First-principles data

Compound; Space group; System; Functional; Remark; Result
Sr3Al2SnO9; P-3m1; -; OFR2; doubtful: it includes the strain energy of another functional's geometry; E_form -2.6 eV atom⁻¹
Be12Nb17V; P4/m; -; r²SCAN; -; density of states within about 0.4 eV of the Fermi energy 0.913 states/eV per atom
BaSr4Ca8 (110); C2/m; slab thickness = 5.2 Å; optB88-vdW; -; workfunction 2.6 eV
Cd2HgTe3; -; thin film exposing the (010) face, around 14 Å thick, {110} surface in the parent cubic setting, substitutional Se on the outermost Te sites; PBEsol; -; "mean NN distance 2.710 Å; out-of-plane distance between the outermost atoms 11.47 Å; shortest interatomic distance between a substituted site and the remainder of the film 2.628 Å"
CuGaSi2O6; R3; neutral O vacancy (next to 1 Ga and 2 Si), 40-atom cell, from the pure elements; HSE06; doubtful: it includes the strain energy of another functional's geometry; defect formation energy 4.9 eV
CsSrCO3F; Amm2; Lu substituting for Sr, 1 in 4; HSE06; -; "computed largest E_g near the Fermi energy 5.730 eV; computed E_LUMO − E_HOMO 0.000 eV"
Rh7Ni2; P-31m; -; r²SCAN; -; "unit-cell edge length a 4.601 Å; unit cell dimension c 6.486 Å; crystallographic density D_x 11.70 g/cm^3; mean NN distance 2.622 Å; smallest interatomic separation 2.622 Å"
L12 CrPd3; -; neutral interstitial H atom (H_i), supercell of 32 atoms; r²SCAN; -; maximum host-atom displacement 0.080 Å
Au2CuZn4; R-3m; (0001) surface, 13.6 Å film; HSE06; -; workfunction 4.0 eV
Mo3Se3I; R-3; -; HISS; -; density of states within about 0.4 eV of the Fermi energy 0.396 states/eV per atom
pyrochlore gadolinium titanate; -; Ta dopant on a Ti site (Ta_Ti), 1-in-8 replacement; TASK; doubtful; "total magnetic moment per cell 56.02 Bohr magnetons; largest single-site spin moment (m_max) 6.746 Bohr magnetons"
FeCo4; P-3m1; (10-11) surface, 8.5 Å film; BEEF-vdW; -; workfunction 4.8 eV